Simulation summary

r2SCAN+rVV10 gives ZnMe2 adsorbed on amorphous SiO2 with 4.1 OH per nm² (molecularly adsorbed at 0.69 per nm²) (remark: one small patch, and a learned potential made the glass; the surface is metastable, as it has a lower form) a shortest nonbonded distance from Zn of the adsorbed species to O of the substrate surface of 2.79 Å and a largest change in Zn-C bond length on adsorption of 0.024 Å.